Simulation summary

At the r2SCAN level, Cd3Cr9S16 (P6_3mc) shows a total magnetic moment per atom of 0.00 μB/atom.